Simulation summary

compound & symmetry & system & functional & remark & result \\
\hline
orthorhombic IrSi & Pnma & Si vacancy migration, host-atom diffusion, axes with c > a > b, element-rich limits at μi = μi(pure element) or where a vacancy formation energy reaches zero, other compounds neglected & RPBE on r²SCAN geometries & the same calculation in r2SCAN missed its lab check; diffusion in real samples may be far faster & Ea for diffusion, equilibrium cv, Ir-rich 2.98 eV; Ea for diffusion, equilibrium cv, Si-rich 4.31 eV \\
the reaction CH3CH2OH* → CH3CH2O* + H* on Ru(0001) precovered with 2.5 acac per nm² & - & 1.59 nm² cell, acac: acetylacetonate & optB88-vdW//rev-vdW-DF2 & not checked against measurements; an adsorbed state may be short-lived & reaction energy with each species adsorbed separately -0.38 eV \\
amorphous In-Ga-Zn oxide (In:Ga:Zn = 1:1:2) & - & Ga atom (bonded to 4 O; 3.44 Å from the defect) at interstitial H (charge -1; as a hydroxyl; nearest metals Ga at 2.3 Å, Zn at 2.4 Å, In at 3.0 Å, Ga at 3.1 Å and In at 3.1 Å) & r²SCAN & not checked against measurements; a learned potential made the glass; it may ionize in a larger cell; metals trap two of the electrons, and in HSE06 such forms are almost never as stable as charge +1; without the cell's charged background, about 0.2 eV higher per unit of positive charge; with the core hole its sign may differ & Ga 1s BE shift (initial state only) vs. mean Ga BE of the defect-free film 0.17 eV; Ga 1s binding energy shift in the initial-state approximation, relative to the same atom without the defect -0.12 eV \\
orthorhombic-phase Hf₀.₅Zr₀.₅O₂ with TiN(111) top and bottom electrodes & - & N atom (bonded to 3 Ti at 2.13 to 2.16 Å and 2 Zr at 2.17 to 2.28 Å; 2.9 Å from the defect's centre; 1.3 Å outside the electrode's outer plane that the polarization points towards) at F on O's site (1.1 Å outside the electrode's outer plane that the polarization points towards) in a stack & PBEsol ΔSCF on r²SCAN geometries & atoms' shifts narrowly missed their lab check; one small model of the interface; includes a wider rearrangement of the stack; atoms move off their sites; the stack's own moments are left out & N 1s core-electron binding energy (CEBE) from the Fermi level, with one-line calibration to experiment 397.10 eV; N 1s binding energy shift with respect to the average peak position within the electrode without the defect -0.21 eV; N 1s initial-state shift with respect to the average binding energy in the electrode interior of the defect-free stack -0.25 eV; final-state shift ΔE_final(N 1s) from the defect-free electrode-interior average 0.04 eV \\
amorphous W₅₀Si₂₀N₃₀ with one added In atom & - & seeded in the largest open-volume sites and relaxed, site-averaged & r²SCAN & this method missed its lab check; a learned potential made the glass; the glass settled further at some sites; other atoms move most in some hops; single hops understate the barrier to diffusion & lowest single-hop migration barrier 2.00 eV \\
adsorbed atomic H on Al/Ir-terminated, (110)-oriented IrAl predosed with Ir to a coverage of 15.6 × 10¹⁴ adatoms/cm² & - & lateral cell area: 1.02 nm² & RPBE//rev-vdW-DF2 & the same calculation in rev-vdW-DF2 missed its lab check on clean surfaces & ΔE_form, H₂(g) reference -0.53 eV; change in adsorbate binding energy from the clean surface (positive = weakened, negative = strengthened) -0.02 eV \\
2H-MoS₂ & P6₃/mmc & Cl on the S site neighboring N on the S site, 2H polytype, at the measured lattice, charge -1, Cs symmetry, local vibrational mode: the 4th highest of 4, mostly of atoms other than the defect's N, in a phonon gap & r²SCAN & - & fraction of the mode's kinetic energy on a Mo atom 2.00 Å from the defect's N atom (larger fraction of 2 such atoms) 0.23; squared amplitude of the normalised mass-weighted eigenvector on a Mo atom 2.00 Å from the defect N, smaller of 2 such values 0.16; mode KE fraction on one Mo (1.96 Å from defect N) 0.14; kinetic energy distribution (KED) fraction for one chlorine atom in the vicinity of the defect 0.07; KE(defect N)/KE(mode) 0.05 \\
zero-bias MIM junction of FE Hf₀.₅Zr₀.₅O₂(111) (Pca2_1) with Ru(0001) on both sides & - & 6 cation planes thick, ordered alloy, hcp Ru strained to the oxide's in-plane lattice, abrupt single-domain model, P relative to fluorite (cubic), top Ru electrode with its interface plane replaced by Pt, P toward the top interface & HSE06 band edges on the r²SCAN+rVV10 line-up & this method missed its lab check & n-type Schottky barrier with polarisation pointing away from the interface 2.25 eV; electron Schottky barrier height with polarization pointing toward the interface 2.53 eV; p-type Schottky barrier with polarisation pointing away from the interface 3.50 eV; p-type SBH (polarization into the interface) 3.22 eV \\
amorphous In-Zn oxide (In:Zn = 5:1) & - & In atom (neighbours O at 2.10, 2.16, 2.17, 2.19 and 2.63 Å; H at 1.77 Å; nearest metal Zn at 3.24 Å; 1.77 Å from the defect) at interstitial H (charge -1; as H on metal; nearest metals In at 1.8 Å, Zn at 1.9 Å, In at 2.8 Å, Zn at 2.9 Å and In at 2.9 Å) & LAK on r²SCAN geometries & such values missed their lab check, which had only other elements; a learned potential made the glass; usually not the lowest form at this charge & nuclear quadrupole interaction constant C_Q(¹¹⁵In) -271 MHz; EFG tensor asymmetry 0.67 \\
cubic Ni₃Si & Pm3̄m & vanadium on the Ni site, rich limits from the elemental reference phases or the onset of spontaneous vacancy formation, neglecting secondary compound phases & RPBE on r²SCAN geometries & not checked against measurements & V impurity formation energy in the Ni-rich limit, referenced to bulk V 0.51 eV; V impurity formation energy in the Si-rich limit, referenced to bulk V -0.05 eV \\
gaseous SiF2(NHMe) & - & name: difluoro(methylamido)silicon & binary-encounter-Bethe (BEB) theory on Hartree-Fock orbitals with an ωB97M-V threshold & this method missed its lab check & maximum total ionisation cross section by electron impact 9.04 Å² \\
cubic Y₂O₃ & Ia3̄ & Sb on the Y site, Y site surrounded by 6 O atoms averaging 2.28 Å away, m_tot(q = -3) = 1 μB, m_tot(q = -4) = 0 μB & HISS + one-dimensional multiphonon theory with HSE06 coupling & it has rearranged away from the named sites; one charge is never the lowest (negative U); the same atoms are lower as another defect; the repulsion is overstated; such values missed their lab check badly, and real capture can be far faster & direct NMP electron capture cross section, 300 K, charge state -3 1.8e-20 cm² \\